[r2SCAN] SrMg₂Bi₂ in P-3m1: volume per atom = 32.0 Å^3/atom
[MACE-MPA-0 (machine-learned potential)] Fe₃In in Pm-3m: isotropic aggregate VP = 5.336 km s⁻¹, polycrystalline shear wave velocity = 2.827 km s⁻¹, θD from elastic constants = 390.4 K